When a nanosheet of GeSe is calculated with HSE (remark: doubtful), the electron affinity (EA) is 3.1 eV.
We ran HISS on a nanosheet of Sn3ZnO4 [Amm2, no. 38] (3 layers) (remark: doubtful) and found that its electron affinity (EA) is 2.3 eV.
When a (100) slab of ordered GaP0.2Sb0.8 [Imm2, no. 44] (6.3 Å film) is calculated with HLE17, the electron affinity (EA) is 5.1 eV.
When a nanosheet of ZrS2I2 is calculated with HLE17, the electron affinity (EA) is 5.9 eV.
When a (11-20) slab of CsYMnBr6 [P312, no. 149] (10.5 Å film) is calculated with LDA, the electron affinity (EA) is 3.9 eV.
We ran HISS on a (010) slab of KLiO [Cmce, no. 64] (9.5 Å film) and found that its electron affinity (EA) is 1.6 eV.
We ran HSE on a (010) slab of SnSeTe [Pnma, no. 62] (8.0 Å film) (remark: doubtful: this k-mesh is coarse for a metal) and found that its electron affinity (EA) is 4.4 eV.
We ran GGA-PBEsol on a (110) slab of CuV2O6 [P-1, no. 2] (12.8 Å film) and found that its electron affinity (EA) is 7.4 eV.